alpha-CsCl (Pm-3m) was studied in TDDFT on the F centre (PBE0, in an embedded cluster), where its mean energy of the F centre's absorption band by TDDFT equals 2.43 eV, its photon energy of the lowest part of the F centre's band by TDDFT equals 2.43 eV and its splitting of the F centre's band by TDDFT equals 0.00 eV.